{"formula": "W-substitutional Rh in freestanding ML 2H-WSe2", "xc": "dielectric-dependent range-separated hybrid r2SCAN", "remark": "such values missed their lab check", "transition level above valence band (0/-1) [eV]": 1.63, "transition level below conduction band (0/-1) [eV]": 0.95, "transition level relative to the vacuum level (0/-1) [eV]": -4.14, "transition level above valence band (-1/-2) [eV]": 2.61, "transition level below conduction band (-1/-2) [eV]": -0.03, "transition level relative to the vacuum level (-1/-2) [eV]": -3.16}
{"formula": "Nb-for-Zr substitution in a freestanding 1T-phase ZrSe2 monolayer", "xc": "dielectric-dependent range-separated hybrid r2SCAN", "remark": "depends on the cell's size; such values missed their lab check", "transition level above valence band (-1/-2) [eV]": 1.67, "transition level below conduction band (-1/-2) [eV]": 0.15, "transition level relative to the vacuum level (-1/-2) [eV]": -4.83}
{"formula": "alpha-Ge", "case": "point defect Ca_Ge", "xc": "DD-RSH-CAM", "remark": "an unsure finite-size correction; spin-orbit coupling matters here, and is left out; may be too deep; a charge may not be stable; this method missed its lab check", "transition level above valence band (-1/-2) [eV]": 0.25, "transition level below conduction band (-1/-2) [eV]": 0.47}
{"formula": "C", "sg": "Fd-3m", "case": "interstitial C, in its lowest form at each charge", "xc": "r2SCAN meta-GGA", "remark": "the spin is unsure", "transition level above valence band (+1/0) [eV]": 0.55, "pressure coefficient of the transition level's height above the valence band (+1/0) [meV/GPa]": 1, "pressure coefficient of the transition level's depth below the conduction band (+1/0) [meV/GPa]": 4}
{"formula": "ordered Ga0.125Al0.875N", "sg": "Cm", "case": "point defect C_Ga, alloy with an ordered atomic arrangement", "xc": "DD-RSH-CAM", "remark": "a charge may not be stable; this method missed its lab check", "transition level above valence band (+1/0) [eV]": 4.40, "transition level below conduction band (+1/0) [eV]": 1.59, "transition level above valence band (0/-1) [eV]": 4.57, "transition level below conduction band (0/-1) [eV]": 1.41}
{"formula": "monoclinic HfO2", "sg": "P21/c", "case": "point defect B_i, total magnetization (μB): 0 for q = +3, 1 for q = +2, metastable minimum for q = +2", "xc": "HSE06 hybrid DFT", "remark": "one charge is never the lowest (negative U)", "transition level above valence band (+3/+2) [eV]": 5.01, "transition level below conduction band (+3/+2) [eV]": 0.71}
{"formula": "cubic In2O3", "case": "point defect Y_In, most favourable atomic arrangement for each defect charge", "xc": "HSEsol", "remark": "not checked against measurements", "transition level above valence band (+1/0) [eV]": 0.09, "pressure coefficient of the transition level's height above the valence band (+1/0) [meV/GPa]": -9, "pressure coefficient of the transition level's depth below the conduction band (+1/0) [meV/GPa]": 43}
{"formula": "MgO", "sg": "Fm-3m", "case": "V_Mg–V_Mg center, most favourable atomic arrangement for each defect charge", "xc": "DD-r2SCAN", "remark": "the pair may not be bound; not checked against measurements", "transition level above valence band (-2/-3) [eV]": 3.26, "pressure coefficient of the transition level's height above the valence band (-2/-3) [meV/GPa]": 23, "pressure coefficient of the transition level's depth below the conduction band (-2/-3) [meV/GPa]": 42}
{"formula": "Ru-for-Hf substitution in a freestanding 1T-phase HfS2 monolayer", "xc": "HSE06 hybrid DFT", "remark": "a charge is only barely stable; such values missed their lab check", "transition level above valence band (+1/0) [eV]": 0.07, "transition level below conduction band (+1/0) [eV]": 2.12, "transition level relative to the vacuum level (+1/0) [eV]": -6.99}
{"formula": "cassiterite (SnO2)", "case": "point defect Ni_Sn", "xc": "r2SCAN with HSE06 band edges", "remark": "less sure for a partly filled d or f shell; the host's gap may be too narrow; this method missed its lab check", "transition level above valence band (0/-1) [eV]": 2.01, "transition level below conduction band (0/-1) [eV]": 0.84}
{"formula": "wurtzite CdSe", "sg": "P63mc", "case": "interstitial C", "xc": "HSE06 hybrid DFT", "remark": "a lower state may be missing; spin-orbit coupling matters here, and is left out; this method missed its lab check", "transition level above valence band (+3/+1) [eV]": 0.45, "transition level below conduction band (+3/+1) [eV]": 1.13, "transition level above valence band (+1/0) [eV]": 1.06, "transition level below conduction band (+1/0) [eV]": 0.52}
{"formula": "InGaZnO4", "sg": "P2/m", "case": "point defect Mn_Ga, ordered cation arrangement, net magnetization 2 μB (q = +2), 3 μB (q = +1)", "xc": "DD-r2SCAN", "transition level above valence band (+2/+1) [eV]": 0.46, "transition level below conduction band (+2/+1) [eV]": 3.63}
{"formula": "diamond cubic Si", "sg": "Fd-3m", "case": "interstitial K", "xc": "r2SCAN with HSE06 band edges + a hydrogenic model with r2SCAN's band mass", "remark": "a lower state may be missing", "transition level above valence band (+1/0) [eV]": 1.11, "transition level below conduction band (+1/0) [eV]": 0.03, "experiment": "Si (Fd-3m): defect level below the conduction band 0.1 eV (for K, donor, interstitial, ion-implanted, annealed 670 C), defect level below the conduction band 0.04 eV (for K, donor, interstitial, ion-implanted, annealed 720 C)"}
{"formula": "alpha-Al2O3", "sg": "R-3c", "case": "vacancy of Al next to a vacancy of O, in its lowest form at each charge", "xc": "HSEsol", "remark": "not checked against measurements", "transition level above valence band (+1/0) [eV]": 1.19, "pressure coefficient of the transition level's height above the valence band (+1/0) [meV/GPa]": -4, "pressure coefficient of the transition level's depth below the conduction band (+1/0) [meV/GPa]": 54}
{"formula": "Bi-substitutional Cl in freestanding ML BiOCl", "xc": "dielectric-dependent range-separated hybrid r2SCAN", "remark": "one charge is never the lowest in HSE06 (negative U); such values missed their lab check", "transition level above valence band (0/-1) [eV]": 2.55, "transition level below conduction band (0/-1) [eV]": 2.38, "transition level relative to the vacuum level (0/-1) [eV]": -6.26}
{"formula": "(OH)_S in free-standing monolayer GaS", "xc": "r2SCAN+rVV10 + SOC", "remark": "such values missed their lab check", "transition level above valence band (+1/0) [eV]": 1.70, "transition level below conduction band (+1/0) [eV]": 1.10, "transition level relative to the vacuum level (+1/0) [eV]": -4.79, "transition level above valence band (0/-1) [eV]": 1.74, "transition level below conduction band (0/-1) [eV]": 1.06, "transition level relative to the vacuum level (0/-1) [eV]": -4.75}
{"formula": "O-for-S substitution in a freestanding 1T-phase ZrS2 monolayer", "xc": "r2SCAN+rVV10", "remark": "such values missed their lab check", "transition level above valence band (+2/0) [eV]": -0.52, "transition level below conduction band (+2/0) [eV]": 2.06, "transition level relative to the vacuum level (+2/0) [eV]": -7.32}
{"formula": "anatase TiO2", "sg": "I41/amd", "case": "point defect C_i", "xc": "HSE06 hybrid DFT", "remark": "a lower state may be missing; not converged with the cell's size; the host's gap is unsure; this method missed its lab check", "transition level above valence band (+4/+3) [eV]": 3.59, "transition level below conduction band (+4/+3) [eV]": 0.10}
{"formula": "ordered Hf0.5Zr0.5O2", "sg": "Pc", "case": "point defect W_Hf, atomically ordered alloy, global-minimum geometry for each charge state q", "xc": "r2SCAN meta-GGA", "remark": "not checked against measurements", "transition level above valence band (+1/0) [eV]": 2.77, "pressure coefficient of the transition level's height above the valence band (+1/0) [meV/GPa]": 12, "pressure coefficient of the transition level's depth below the conduction band (+1/0) [meV/GPa]": 1}
{"formula": "4H-SiC", "sg": "P63mc", "case": "point defect V_C, C(k) site, total magnetization 0 μ_B (q = +2) and 1 μ_B (q = +1)", "xc": "HSE06 hybrid DFT", "transition level above valence band (+2/+1) [eV]": 1.67, "transition level below conduction band (+2/+1) [eV]": 1.47}
{"formula": "alpha-quartz SiO2", "case": "point defect Cu_Si, most favourable atomic arrangement for each defect charge", "xc": "r2SCAN meta-GGA", "remark": "not checked against measurements", "transition level above valence band (-1/-2) [eV]": 4.05, "pressure coefficient of the transition level's height above the valence band (-1/-2) [meV/GPa]": 25, "pressure coefficient of the transition level's depth below the conduction band (-1/-2) [meV/GPa]": 68}
{"formula": "zincblende CdS", "sg": "F-43m", "case": "point defect B_Cd", "xc": "DD-RSH-CAM + a hydrogenic model with r2SCAN's band mass", "remark": "this method missed its lab check", "transition level above valence band (+1/0) [eV]": 2.65, "transition level below conduction band (+1/0) [eV]": 0.03}
{"formula": "γ-InSe", "case": "point defect W_i", "xc": "r2SCAN+rVV10 with HSE06 band edges", "remark": "a lower state may be missing; spin-orbit coupling matters here, and is left out; less sure for a partly filled d or f shell; an unsure finite-size correction", "transition level above valence band (+3/0) [eV]": 0.56, "transition level below conduction band (+3/0) [eV]": 0.60}
{"formula": "beta-Ga2O3", "case": "point defect Au_Ga, 4i Wyckoff site, 6 O neighbours, mean distance 2.00 Å", "xc": "r2SCAN with HSE06 band edges", "remark": "spin-orbit coupling matters here, and is left out; less sure for a partly filled d or f shell; the host's gap may be too narrow", "transition level above valence band (+2/+1) [eV]": 1.46, "transition level below conduction band (+2/+1) [eV]": 2.73, "transition level above valence band (+1/0) [eV]": 2.26, "transition level below conduction band (+1/0) [eV]": 1.93, "transition level above valence band (0/-1) [eV]": 3.27, "transition level below conduction band (0/-1) [eV]": 0.92}
{"formula": "Si2ON2", "sg": "Cmc21", "case": "La on Si's site", "xc": "DD-RSH-CAM", "remark": "less sure for a partly filled d or f shell; a charge may not be stable; the host's gap may be too wide; this method missed its lab check", "transition level above valence band (-2/-3) [eV]": 7.24, "transition level below conduction band (-2/-3) [eV]": 0.86}
{"formula": "zincblende Ge0.5Si0.5", "case": "point defect Ca_Si", "xc": "r2SCAN with HSE06 band edges", "remark": "not converged with the cell's size", "transition level above valence band (+1/0) [eV]": 0.24, "transition level below conduction band (+1/0) [eV]": 0.85}
{"formula": "H-for-S substitution in a freestanding 1T-phase PtS2 monolayer", "xc": "r2SCAN+rVV10", "remark": "such values missed their lab check", "transition level above valence band (+1/0) [eV]": 0.67, "transition level below conduction band (+1/0) [eV]": 1.39, "transition level relative to the vacuum level (+1/0) [eV]": -6.01, "transition level above valence band (0/-1) [eV]": 1.61, "transition level below conduction band (0/-1) [eV]": 0.45, "transition level relative to the vacuum level (0/-1) [eV]": -5.07}
{"formula": "α-AlF3", "sg": "R-3c", "case": "interstitial Ti", "xc": "DD-RSH-CAM", "remark": "a lower state may be missing; less sure for a partly filled d or f shell; a charge may not be stable; the host's gap may be too wide; this method missed its lab check", "transition level above valence band (-2/-3) [eV]": 15.38, "transition level below conduction band (-2/-3) [eV]": 0.13}
{"formula": "zincblende GaP", "case": "point defect Si_P", "xc": "HSE06 hybrid DFT", "remark": "not checked against measurements", "transition level above valence band (0/-1) [eV]": 0.33, "transition level below conduction band (0/-1) [eV]": 1.93, "experiment": "GaP (zincblende, F-43m): defect level above the valence band 0.203 eV (for Si, acceptor)"}
{"formula": "single Mo interstitial in amorphous SiO2 containing one OH group for every six Si atoms", "case": "mean over the most stable site of each cell", "xc": "DD-PBE0 on r2SCAN geometries", "remark": "not checked against measurements; the glass is a bond-switching model; this method may prefer other sites", "transition level above valence band (+3/+2) [eV]": 3.28, "transition level above valence band (+2/+1) [eV]": 4.43, "transition level above valence band (+1/0) [eV]": 6.24}
{"formula": "wurtzite InN", "sg": "P63mc", "case": "point defect As_In", "xc": "DD-RSH-CAM + a hydrogenic model with r2SCAN's band mass", "remark": "an unsure finite-size correction; this method missed its lab check", "transition level above valence band (+2/+1) [eV]": 0.66, "transition level below conduction band (+2/+1) [eV]": 0.02, "transition level above valence band (+1/0) [eV]": 0.68, "transition level below conduction band (+1/0) [eV]": 0.00}
{"formula": "2H-MoS2", "sg": "P63/mmc", "case": "point defect Al_i", "xc": "DD-RSH-CAM + a hydrogenic model with r2SCAN's band mass", "remark": "a lower state may be missing; this method missed its lab check", "transition level above valence band (+1/0) [eV]": 1.38, "transition level below conduction band (+1/0) [eV]": 0.09}